DFT results

[DFT (LDA)] HoFe2Ge2 (I4/mmm), compare: elements (remark: 4f moments left out): largest moment on an atom in LDA = 0.00 μB